First-principles data

orthorhombic Ca2AuN (Cmcm)
functional: GGA-PBEsol
ΔH$_f$: -0.84 eV atom⁻¹

TaNbMo$_2$C$_2$ (#156)
functional: GGA-PBEsol
ΔH$_f$: -0.41 eV atom⁻¹

AuIn$_2$Sn$_2$Sb (#10), (1,1) superlattice
functional: GGA-PBEsol
ΔH$_f$: -0.05 eV atom⁻¹

Cu$_4$SnGeS$_2$Te$_4$ (#31), (2,2) superlattice
functional: PET-OMat-S (machine-learned potential)
ΔH$_f$: -0.17 eV atom⁻¹

RbScSeS (#7), (2,2) superlattice
functional: GGA-PBEsol
ΔH$_f$: -1.68 eV atom⁻¹

Ba2Sr2SbBiO (I4mm), 1 + 1 superlattice
functional: HSE
ΔH$_f$: -1.59 eV atom⁻¹

Sn$_2$Sb$_2$O$_4$ICl (#38)
functional: MACE-MPA-0 (machine-learned potential)
ΔH$_f$: -1.30 eV atom⁻¹

Zn$_2$C (#225)
functional: SevenNet-l3i5 (machine-learned potential)
ΔH$_f$: 0.60 eV atom⁻¹

MnNiN (P21212), 2 + 2 superlattice
functional: SevenNet-0 (machine-learned potential)
ΔH$_f$: -0.12 eV atom⁻¹

ZrTiSe$_2$H$_2$Br$_2$ (#160), (2,2) superlattice
functional: r2SCAN+rVV10
remark: doubtful: it includes the strain energy of another functional's geometry
ΔH$_f$: -1.24 eV atom⁻¹

WCr$_5$ (#65)
functional: SevenNet-0 (machine-learned potential)
ΔH$_f$: -0.07 eV atom⁻¹

Sr$_3$Ca$_3$Sn$_2$O (#164), (2,2) superlattice
functional: GGA-PBEsol
ΔH$_f$: -1.06 eV atom⁻¹

Cu$_3$In (#139)
functional: HSE
ΔH$_f$: -0.04 eV atom⁻¹

Ca$_2$SnPbAsP (#99), (1,1) superlattice
functional: LDA
remark: doubtful: it includes the strain energy of another functional's geometry
ΔH$_f$: -0.73 eV atom⁻¹

MgCdZnHgSe$_4$ (#6), (2,2) superlattice
functional: vdW-DF-C09
remark: doubtful: it includes the strain energy of another functional's geometry
ΔH$_f$: -0.64 eV atom⁻¹

CuAgSc$_2$S$_4$ (#82), (1,1) superlattice
functional: rSCAN
remark: doubtful: it includes the strain energy of another functional's geometry
ΔH$_f$: -1.34 eV atom⁻¹

CaMnSbH (#129)
functional: SCAN+rVV10
remark: not the ground state; doubtful: it includes the strain energy of another functional's geometry
ΔH$_f$: -0.49 eV atom⁻¹

LiLuPdSi (#216)
functional: HSE
ΔH$_f$: -0.80 eV atom⁻¹

CuAl2-type Ta$_2$Ni
functional: LAK
ΔH$_f$: -0.22 eV atom⁻¹

TiCrAu$_{10}$ (#47), (1,1) superlattice
functional: BLYP
remark: doubtful: it includes the strain energy of another functional's geometry
ΔH$_f$: -0.03 eV atom⁻¹

Co$_2$AgSn (#123)
functional: MS0
remark: doubtful: it includes the strain energy of another functional's geometry
ΔH$_f$: 0.12 eV atom⁻¹

rock-salt CaO (Fm-3m)
functional: MACE-MPA-0+D3(BJ) (machine-learned potential)
ΔH$_f$: -3.25 eV atom⁻¹
lab value: formation enthalpy = -635.5 kJ/mol (cubic, 293 K)

MnP-type palladium monosilicide (#62)
functional: GGA-PBEsol
ΔH$_f$: -0.63 eV atom⁻¹
lab value: formation enthalpy = -54 kJ/mol

Fe2CoAl2Ga2 (Cmm2), 2 + 2 superlattice
functional: r²SCAN
ΔH$_f$: -0.11 eV atom⁻¹